Simulation summary

Task: estimate the transition-state theory on HSE06-D3(BJ)//r2SCAN+rVV10 result for bis(tert-butylimido)bis(dimethylamido)molybdenum adsorbed on OH-terminated amorphous SiO2 (4.1 OH nm⁻²) (1.45 nm² supercell, gas pressure 10 Pa) (remark: not checked against measurements; one patch of a glass that a learned potential made; the slab has a lower form).
Answer: log10 of the equilibrium fractional coverage by the intact molecule, ignoring reactions (250 °C) -4.2